α-Al2O3 in R-3c, Zn on Al's site next to interstitial H, net spin 2 μB at charge +2 and 1 μB at charge +1 by r2SCAN meta-GGA (remark: it has rearranged away from the named sites; one charge would lose its carrier to a band; such values missed their lab check) => lattice relaxation energy in charge state +1, starting from the relaxed structure of charge state +2 1.10 eV